We ran r2SCAN on a learned potential's geometries on an extra N atom in amorphous Ru37Ta37N26 (mean over cells) (remark: exchange with the host's own atoms wasn't searched, and may be easier; a learned potential made the glass) and found that its average hop length on the easiest percolating route is 1.5 Å.

When a Zn vacancy paired with Al at the Zn position in zinc-blende ZnSe (F-43m, cubic) (q = -1) is calculated with r²SCAN (remark: such values missed their lab check, which had only other elements), the initial-state Se 3d core-level binding energy shift relative to the pristine crystal for an atom 1.3 Å from the defect center is -0.65 eV, the initial-state Se 3d core-level shift (CLS) in binding energy vs. pristine bulk, mean over 2 atoms 3.0 Å from the defect centre is -1.06 eV, the initial-state Se 3d core-level shift (CLS) in binding energy vs. pristine bulk, mean over 2 atoms 3.1 Å from the defect centre is -0.01 eV, the initial-state Zn 2p core-level shift (CLS) in binding energy vs. pristine bulk, mean over 2 atoms 3.4 Å from the defect centre is -0.35 eV, the initial-state Zn 2p core-level shift (CLS) in binding energy vs. pristine bulk, mean over 2 atoms 3.5 Å from the defect centre is -0.41 eV and the initial-state Se 3d core-level binding energy shift relative to the pristine crystal for an atom 4.1 Å from the defect center is -1.12 eV.

When gaseous WO(OH)2 (name: dihydroxooxotungsten) is calculated with binary-encounter-Bethe (BEB) theory on G0W0 levels//ωB97X-D3(BJ) (remark: not checked against measurements), the electron-impact ionisation rate coefficient for Maxwellian electrons at kT = 2 eV is 6.1e-16 m³/s, the electron-impact ionisation rate coefficient for Maxwellian electrons at kT = 3 eV is 3.4e-15 m³/s, the electron-impact ionisation rate coefficient for Maxwellian electrons at kT = 5 eV is 1.7e-14 m³/s and the electron-impact ionisation rate coefficient for Maxwellian electrons at kT = 10 eV is 7.9e-14 m³/s.

We ran HSE06 ΔSCF on r2SCAN+rVV10 geometries on a C atom (bonded to H, C and N; one of 2 alike) of intact adsorbed 1,3-dimethylimidazol-2-ylidene on amorphous SiO2 with 4.1 F atoms/nm² (surface coverage 0.69 nm⁻²) (remark: its lab check passed, but had no case like this; one small patch, and a learned potential made the glass; the surface is metastable, as it has a lower form) and found that its C 1s core ionization energy (relative to the vacuum level of the surface with no adsorbate, calibrated using one experimental peak) is 292.09 eV.

We ran HISS on Sn on La's site in hexagonal La2O3 (P-3m1) (net spin 1 μB at charge 0 and 0 μB at charge -1) (remark: one charge is never the lowest (negative U); such barriers missed their lab check, and real ones can be far lower) and found that its classical electron-capture energy barrier from the crossing of the configuration-coordinate curves, initial charge 0 is 0.31 eV and its Marcus-theory energy barrier to electron capture, initial charge 0 is 0.25 eV.

We ran PBEsol on HSE06 geometries on C on N's site next to Ge on Al's site in wurtzite AlN (P63mc) (charge -1, spin 1/2, about Cs symmetry, nucleus: Ge with 1 C at 1.91 Å and 3 N at 2.02 to 2.05 Å, part of the defect and with the most spin) (remark: this charge is never the stable one) and found that its nuclear quadrupole coupling constant CQ of ⁷³Ge is 79.5 MHz and its atomic spin population (Voronoi partitioning) is 0.238 electrons.

We ran B2GP-PLYP-D3(BJ)//ωB97X-D3(BJ) on the gas-phase ion-pair formation e⁻ + CoCp(CO)(thf) → Co(CO)(thf)⁺ + Cp⁻ + e⁻ (thf: tetrahydrofuran) (remark: not checked against measurements; the double hybrid and the other functionals disagree; a ground state's spin is unsure; spin-contaminated) and found that its Eth (thermochemical, 0 K) is 6.10 eV.

When an O atom (bonded to 2 In and 2 Zn; 2.93 Å from the defect) at interstitial H (charge +1; as a hydroxyl; nearest metals Zn at 2.4 Å, Zn at 2.5 Å, Zn at 2.5 Å, In at 2.8 Å and Zn at 2.9 Å) in amorphous In-Zn oxide (In:Zn = 2:1) is calculated with r²SCAN (remark: such values missed their lab check; a learned potential made the glass; the sign means little, as η is near 1), the C_Q(¹⁷O) is -2.18 MHz and the quadrupolar asymmetry parameter ηQ is 0.98.